Simulation summary

SevenNet-0 (machine-learned potential) gives AlLi₂ in Cmcm, orthorhombic (same cell size and shape as Li₂Ga) (remark: without LO-TO splitting) a highest Γ-point phonon frequency of 393 1/cm.
hybrid DFT (HSE06) predicts that Na2AcLuS4 in P2/m has a D_calc of 4.838 g/cc, a mean nearest-neighbor separation of 2.825 Å, a lattice constant a of 7.101 Å, a unit cell dimension b of 4.123 Å, a cell parameter along the c axis of 7.177 Å and an interaxial angle β in the conventional cell of 109.8 degrees.
DFT (r2SCAN) predicts that Li₅KF₆ in C2/m, monoclinic has a ΔE_f of -3.0 eV atom⁻¹.
DFT (r2SCAN) predicts that BiScS₃ in R3c, rhombohedral (uniaxial [1-100] strain of +1.6%) has an average volume per atom of 24 Å3/atom.